DFT results

| formula | space group | case | method | remark | result |
|---|---|---|---|---|---|
| ordered Hf0.25Zr0.75S2 | R-3m, no. 166 | nanosheet, 1 monolayer | HSE12 | - | E_vac − E_VBM 7.3 eV |
| MgGaAs | C2, no. 5 | - | DFT (r2SCAN) | - | unit cell dimension a 7.862 angstrom; lattice constant b 4.545 angstrom; c-axis length 7.938 angstrom; D_calc 4.173 g/cc; average nearest-neighbour interatomic distance 2.559 angstrom; lattice angle β of the conventional cell 108.5 ° |
| RuIrNi2Al4 | R-3m, no. 166 | V_Ir (q = 0), relative to the pure elements, supercell of 32 atoms | OFR2 | doubtful: it includes the strain energy of another functional's geometry | ΔEf 1.3 eV |
| Hf6Al2N (111) | Fm-3m, no. 225 | 10.0 Å thick film | r²SCAN+SOC | doubtful: it includes the strain energy of another functional's geometry | surface energy per unit area 2.0 J/m² |
| Ag2HgGeSSe3 (010) | Cm, no. 8 | 16.6 Å thick film | hybrid DFT (HSE06) | - | surface energy per unit area 0.3 J/m² |
| SrAg4Ge2 (100) | Cmmm, no. 65 | 6.6 Å thick film | PET-OMat-S (machine-learned potential) | - | surface energy per unit area 0.8 J/m² |
| Nb2Pd9Sb | P4/mmm, no. 123 | V_Nb (q = 0), relative to the pure elements, supercell of 24 atoms | PET-MAD-S 1.6 (machine-learned potential) | - | ΔEf 0.7 eV |
| WVS4 | Cm, no. 8 | nanosheet, 2-layer slab | r²SCAN+rVV10 | - | work function φ 6.0 eV |